Simulation summary

Crystal, Symmetry, System, Theory, Volume change [%]
Hf5BN4, I4/m, at 3 GPa, r²SCAN, -1.144
InGa5P3Sb3, "P3m1, #156", at 3 GPa, r²SCAN, -4.368